Simulation summary

According to r²SCAN+rVV10 with HSE06 band edges, Pnma TiSi(210) on P4/mbm KAlF4(001) (remark: this method failed a lab check: a barrier's change between two metals on one substrate) has an electron barrier of 5.44 eV and a hole barrier of 4.26 eV.
According to r²SCAN with HSE06 band edges, the α-FeSi2/CdZnTe2 (110) interface (remark: this method failed a lab check: a barrier's change between two contacts on one III–V crystal; this method failed a lab check: a barrier's change between two nitrides or other such compounds on Si or Ge) has an electron barrier of 0.63 eV and a hole barrier of 0.85 eV.
At the r²SCAN+rVV10 with HSE06 band edges level, the LuS (100)/cubic GeTe (100) contact (remark: this method failed a lab check: a barrier's change between two metals on one substrate) shows an electron barrier of -0.04 eV and a hole barrier of 0.32 eV.
At the r²SCAN+rVV10 with HSE06 band edges level, the Fe2B (211)/AlInN2 (010) [wurtzite (10-10)] contact (remark: this method failed a lab check: a barrier's change between two metals on one substrate) shows an electron barrier of 0.57 eV and a hole barrier of 1.95 eV.
At the r²SCAN+rVV10 with HSE06 band edges level, the Hf5Te4 (110)/LaSF (001) contact (remark: this method failed a lab check: a barrier's change between two metals on one substrate) shows an electron barrier of -0.28 eV and a hole barrier of 2.63 eV.
According to r²SCAN+rVV10 with HSE06 band edges, Ir(001) on MgCO3(10−14) (calcite structure) has an electron barrier of 3.22 eV.
According to r²SCAN+rVV10 with HSE06 band edges, the Os (0001)/ScAlO3 (100) contact (remark: this method failed a lab check: a barrier's change between two metals on one substrate) has an electron barrier of 2.63 eV and a hole barrier of 3.90 eV.
According to r²SCAN with HSE06 band edges, the Zr2Co/Ge (100) interface (remark: this method failed its lab check) has an electron barrier of 0.43 eV and a hole barrier of 0.22 eV.
At the r²SCAN+rVV10 with HSE06 band edges level, Fddd TiGe2(111) on P21/c BaO2H2(10-1) (remark: this method failed a lab check: a barrier's change between two metals on one substrate) shows an electron barrier of 2.66 eV and a hole barrier of 3.82 eV.
According to r²SCAN+rVV10 with HSE06 band edges, P63/mmc Ti2AlC(0001) on P4/mbm RbAlF4(100) (remark: this method failed a lab check: a barrier's change between two metals on one substrate) has an electron barrier of 2.36 eV and a hole barrier of 7.30 eV.
According to r²SCAN with HSE06 band edges, Co on O-terminated diamond(110) (remark: this method failed its lab check) has an electron barrier of 3.84 eV and a hole barrier of 1.46 eV.
At the r²SCAN with HSE06 band edges level, the ScNi/4H-SiC (0001) interface (remark: this method failed its lab check) shows an electron barrier of 1.11 eV and a hole barrier of 2.03 eV.